DFT results

r2SCAN+rVV10 gives one N2 molecule in a-La2Si2O7 (most favorable site in one cell, center to nearest glass atom 2.28 Å before insertion, shortest contact after insertion 2.63 Å for N–O, no thermal motion) (remark: a learned potential made the glass; bonds of the glass change) a maximum guest harmonic frequency in the frozen-host approximation of 2470 cm⁻¹, a 2nd highest guest harmonic frequency in the frozen-host approximation of 270 cm⁻¹, a 3rd highest harmonic frequency of the guest (host atoms fixed) of 210 cm⁻¹, a 4th highest harmonic frequency of the guest (host atoms fixed) of 170 cm⁻¹, a 5th highest harmonic frequency of the guest (host atoms fixed) of 160 cm⁻¹ and a 6th highest harmonic frequency of the guest (host atoms fixed) of 110 cm⁻¹.
HSE06-D3//r2SCAN+rVV10 gives SiMe2(NMe2)2 adsorbed on bare In0.5Ga0.5As(110) (adsorbed without dissociation, 0.69/nm²) (remark: the same calculation in r2SCAN+rVV10 missed its lab check; the alloy is an ordered stand-in) an adsorption energy (negative if bound) of -1.34 eV.
PBEsol on r2SCAN+rVV10 geometries gives a Ruddlesden-Popper Sr5Ti4O13 supercell (2 f.u.) in which Ca replaces 2 of the Sr atoms (lowest arrangement found, stress-free, space group Cc, the ideal Ruddlesden-Popper cell's axes a ≤ b) (remark: not checked against measurements) an average titanium Born charge along a of 7.04 e, a ⟨Z*_bb⟩ of Ti of 7.04 e, an average Born effective charge of Ti along the c axis of 6.38 e, an average oxygen Born charge along a of -3.12 e, a ⟨Z*_bb⟩ of O of -3.12 e and an average Born effective charge of O along the c axis of -2.98 e.
rev-vdW-DF2 gives the band of the antisymmetric stretch of H bonded to Ge and Si (one mode per cell) at the reacting site after the step Ge2H6(g) → Ge2H5* + H* (at the two atoms of one dimer (bare Ge and bare Ge)) on adsorbate-free Si(001)-(2x1) (2.4 nm² supercell) (remark: the product may have lower forms) a harmonic vibrational frequency of 1598 cm⁻¹.
rev-vdW-DF2 gives CH3 adsorbed on Ru(0001) precovered with 1.3 hfac per nm² (1.59 nm² cell, hfac: hexafluoroacetylacetonate) (remark: this method missed its lab check on clean surfaces) an adsorption energy E_ads (negative = bound) of -2.55 eV.
r2SCAN+rVV10 gives an N atom (bonded to 3 C, and to Hf of the surface) of intact adsorbed NMe3 on monoclinic HfO2 (-111) surface after fluorination (18.3 × 10¹⁴ F atoms/cm²) (adsorbate coverage of 0.76 per nm²) (remark: the surface is metastable, as it has a lower form; a bond of the surface opens) a N-C bond distance of 1.49 Å, a N–Hf bond length to the surface of 2.44 Å and a vertical distance above the highest heavy atom of the adsorbate-free surface of 0.6 Å.
r2SCAN+rVV10 predicts that the reaction Si-N + H2 → Si-H + H-N of one molecule with one Si-N bond in a-Hf2Si2O5N2 (at one 1.68 Å bond picked as typical, with the attacked Si bonded to 2 O and 2 N, and the leaving N to 2 Si and 1 Hf at angles of 126° and 134° to the bond) (remark: this method missed its lab check on reaction energies; a learned potential made the glass; the search is unsure in glasses with a metal; the attacked bond doesn't fully break) has a reaction free energy ΔG (T = 25 °C, p = 1 bar for each gas) of 1.97 eV, a reaction free energy ΔG (T = 400 °C, p = 1 bar for each gas) of 2.47 eV and a reaction free energy ΔG (T = 900 °C, p = 1 bar for each gas) of 3.15 eV.
r2SCAN on r2SCAN+rVV10 geometries predicts that the reaction Zn-O + H2 → Zn-H + H-O of one molecule with one Zn-O bond in a-ZnSnO3 (single representative site, bond length 2.07 Å, nearest neighbors 4 O for the attacked Zn and 3 Zn and 1 Sn for the leaving O, whose other bonds lie at 80°, 109° and 125° to the breaking bond) (remark: barely checked against measurements; a learned potential made the glass; other bonds change too; probably about 0.2 eV too low, to judge by coupled cluster on molecules; the search is unsure in glasses with a metal; reducing the cations instead may be far more favourable; the energy may include a settling of the glass; a higher saddle may lie on the way) has an energy of the transition state with respect to the separated reactants (free molecule and glass) of 1.89 eV.